crystal; space group; method; average nearest-neighbor distance at the 12-coordinate Zn site [Å]
AgPdZn3; #15; r2SCAN; 2.749